| compound | system | method | remark | result |
|---|---|---|---|---|
| OH-terminated amorphous InGaZnO4 (6.9 OH nm⁻²) | surface Ga atom (bonded to 4 O, and to N of the adsorbate; 0.9 Å below the adsorbate-free surface's top heavy atom) beside the adsorbed product of the step O-W(NtBu)2(NMe2)* + H2O → O-W(NtBu)2(OH)* + HNMe2 (earlier: W(NtBu)2(NMe2)2 binds at O-H and loses NMe2 as HNMe2), adsorbate coverage of 0.86 per nm² | PBEsol ΔSCF on r²SCAN+rVV10 geometries | its lab check passed, but had no case like this; one small patch, and a learned potential made the glass; the surface is metastable, as it has a lower form; the product may have lower forms | core-level Ga 2p3/2 binding-energy shift (relative to the substrate's own line) 0.08 eV |
| clean (10-10) surface of GaN | surface Ga atom (bonded to 3 N, and to F of the adsorbate; 0.1 Å below the adsorbate-free surface's top heavy atom; Ga-N 1.83 to 1.93 Å, Ga-adsorbate F 1.98 Å) beside intact adsorbed WF6, adsorbate coverage of 1.01 per nm² | HSE06 ΔSCF on r²SCAN+rVV10 geometries | its lab check passed, but had no case like this; partly dissociated, with a bond stretched by over 18% | core-level Ga 2p3/2 binding-energy shift (relative to the substrate's own line) 0.58 eV |
| clean (110) surface of In0.5Ga0.5As | surface Ga atom (bonded to 3 As, and to O of the adsorbate; 0.5 Å below the adsorbate-free surface's top heavy atom) beside intact adsorbed O3, adsorbate coverage of 0.69 per nm² | HSE06 ΔSCF on r²SCAN+rVV10 geometries | its lab check passed, but had no case like this; the alloy is an ordered stand-in; at best metastable, as a reacted form is lower | core-level Ga 2p3/2 binding-energy shift (relative to the substrate's own line) -0.51 eV |
| clean β-Ga2O3(010) surface | surface Ga atom (bonded to 3 O, and to O of the adsorbate; 0.1 Å below the adsorbate-free surface's top heavy atom) beside the adsorbed product of the step H2O → OH* + H* (H2O dissociates at a bond to H), adsorbate coverage of 0.73 per nm² | r²SCAN ΔSCF on r²SCAN+rVV10 geometries | its lab check passed, but had no case like this; the surface is metastable, as it has a lower form; the product may have lower forms | core-level Ga 2p3/2 binding-energy shift (relative to the substrate's own line) 0.76 eV; initial-state part of the Ga 2p3/2 shift (relative to the substrate's own line) 0.56 eV; final-state (screening) part of the Ga 2p3/2 shift (relative to the substrate's own line) 0.20 eV |